First-principles data

## Mo2Se3Te (space group R3m), neutral Se monovacancy (site 3 of 3), 24-atom cell
LDA results
calculated energy separation between the highest filled and lowest empty states: 0.000 eV

## As5In8N3 (space group Pmm2), neutral In-on-As antisite defect (site 2 of 3), 32-atom cell
r²SCAN results
calculated energy separation between the highest filled and lowest empty states: 0.000 eV

## BaLi2Nb2O7 (space group I4/mmm), neutral Nb self-interstitial, 24-atom cell
HSE06 results
calculated energy separation between the highest filled and lowest empty states: 0.000 eV

## Nb2RuSi2 (space group C2/m), neutral H in an interstitial position, 30-atom cell
HSE06 results
calculated energy separation between the highest filled and lowest empty states: 0.000 eV

## Ag2Sn3Se8 (space group C2/m), Al substituting for Sn (site 2 of 2), 1 in 6
LDA results
calculated energy separation between the highest filled and lowest empty states: 0.000 eV

## Chevrel-phase Mo3Se4, Cu on the Mo site, 1 in 12
HSE06 results
calculated energy separation between the highest filled and lowest empty states: 0.000 eV

## Cd2S5Te3Zn6 (space group P3m1)
r²SCAN results
calculated energy separation between the highest filled and lowest empty states: 0.146 eV

## TiSn2S2Se4 (space group P-3m1), Zr substituting for Ti, 1 in 4
rMS-RPBEl results
calculated energy separation between the highest filled and lowest empty states: 0.148 eV

## LT-GePtTi, Sc on the Ge site, 1 in 8
HSE06 results
remark: doubtful: the run may have ended in a false, metastable or unconverged electronic or spin state
calculated energy separation between the highest filled and lowest empty states: 0.114 eV

## MoSTe (space group P3m1), P on the S site (site 1 of 3), 1 in 12
optB88-vdW results
calculated energy separation between the highest filled and lowest empty states: 0.000 eV

## lead monoxide (PbO) (space group P2_12_12_1), In on the Pb site (site 2 of 2), 1 in 16
vdW-DF2 results
calculated energy separation between the highest filled and lowest empty states: 0.280 eV

## magnesium metasilicate post-perovskite (space group Cmcm), Cr on the Si site, 16.7% Cr
PBEsol results
calculated energy separation between the highest filled and lowest empty states: 0.239 eV

## chalcopyrite copper indium sulfide, W on the In site, 1 in 10
HISS results
calculated energy separation between the highest filled and lowest empty states: 0.944 eV
net spin magnetisation per cell: 1 μ_B
maximum local spin moment: 0.629 μ_B

## SSeTa, neutral S monovacancy in a sheet, 36-atom cell
optB88-vdW results
calculated energy separation between the highest filled and lowest empty states: 0.000 eV

## Ge2Si (space group P-3m1), As on the Si site (next to 3 Ge and 1 Si), 1 in 12
PBEsol results
calculated energy separation between the highest filled and lowest empty states: 0.000 eV

## Ba2VO4 (space group P21/c), P substituting for O (site 3 of 4), 1 in 16
HSE06 results
calculated energy separation between the highest filled and lowest empty states: 2.057 eV
net spin magnetisation per cell: 3 μ_B
maximum local spin moment: 0.773 μ_B

## CaAsSe3 (space group P1), Si substituting for As (site 1 of 2), 1 in 6
DD-r2SCANH results
calculated energy separation between the highest filled and lowest empty states: 1.318 eV
net spin magnetisation per cell: 1 μ_B
maximum local spin moment: 0.215 μ_B

## Se2Te4W3 (space group P-6m2), neutral W monovacancy (next to 6 Se), 36-atom cell
HSE06 results
remark: doubtful: the moment doesn't fit the electron count, so bands are partly filled on this k-mesh
calculated energy separation between the highest filled and lowest empty states: 0.000 eV
net spin magnetisation per cell: 1.5 μ_B
maximum local spin moment: 0.183 μ_B

## HfRh3B (space group Pm-3m), neutral B vacancy, 35-atom cell
SCAN+rVV10 results
calculated energy separation between the highest filled and lowest empty states: 0.000 eV

## Y2SSeH2 (space group P-3m1), neutral Se vacancy, 24-atom cell
DD-r2SCANH results
calculated energy separation between the highest filled and lowest empty states: 1.411 eV

## Cd4F6O (space group P4_2/nmc), S on the F site (site 1 of 2), 1 in 24
HLE16 results
calculated energy separation between the highest filled and lowest empty states: 0.843 eV

## MoS3TeW (space group R3m), neutral S monovacancy (site 3 of 3), 24-atom cell
rev-vdW-DF2 results
calculated energy separation between the highest filled and lowest empty states: 0.000 eV

## Mo2STe3 (space group P3m1), neutral O in an interstitial position, 36-atom cell
CAM-B3LYP results
calculated energy separation between the highest filled and lowest empty states: 0.000 eV

## Cl5RbSn2 (space group I4/mcm), Ga on the Sn site, 12.5% Ga
r2SCANh results
calculated energy separation between the highest filled and lowest empty states: 2.006 eV
net spin magnetisation per cell: 1 μ_B
maximum local spin moment: 0.411 μ_B